When the HfCl₂(OH)₄²⁻ ion in water solution (singlet with an octahedral ligand arrangement) is calculated with B3LYP-D4/C-PCM with no outer waters, the length of the Hf–Cl bond is 2.655 Å, the minimum hafnium–oxygen bond length to an OH ligand is 2.048 Å and the longest Hf–O(hydroxide) bond length is 2.072 Å.
When anatase TiO₂ with 2 O replaced by N and 1 O vacancy per 8 f.u. (lowest-energy config. found, stress = 0, SG C2/m, ideal anatase axes, a ≤ b, single domain, const. strain, T = 0 K) is calculated with r2SCAN+rVV10 with PBEsol's Born charges and ε∞ (remark: this method missed its lab check), the differential permittivity along b averaged over fields from −1 to +1 MV/cm is 59.5, the field-induced polarization along b at 1 MV/cm is 5.18 μC cm⁻² and the energy storage density at 1 MV/cm along b is 2.55 J/cm³.
When an I atom (in H2ISi; bonded to Si; accepting an H bond from O) of the adsorbed product of the step O-H* + SiH2I2 → O-SiH2I* + HI on (101) face of alpha-cristobalite SiO₂ carrying 4.9 hydroxyls per square nanometre as single silanols (coverage = 0.61/nm2) is calculated with HSE06 ΔSCF on r2SCAN+rVV10 geometries (remark: its lab check passed, but had no case like this; the product may have lower forms), the binding energy Eb of the iodine 3d5/2 level with respect to the vacuum level of the surface without adsorbates (calibrated to one measured line) is 626.26 eV.
We ran ωB97M-V//r2SCAN+rVV10 on ZnMe2 adsorbed on amorphous InGaZnO4 with 6.9 OH per nm² (0.86 intact molecules per nm²) (remark: not checked against measurements; one small patch, and a learned potential made the glass; the surface is metastable, as it has a lower form) and found that its ΔE_ads (negative means binding) is -0.95 eV.